First-principles data

Calculations on Ge$_{3}$NaP$_{3}$ [Pnma] with r2SCAN+rVV10 yield a density of 3.76 g/cm^3, an energy relative to competing phases of 56 meV per atom and a cohesive energy of 3.58 eV/atom.

Calculations on Sc2Se2S [Fddd] with r2SCAN+rVV10 yield a density of 4.07 g/cm^3, an energy relative to competing phases of 4 meV per atom and a cohesive energy of 5.43 eV/atom.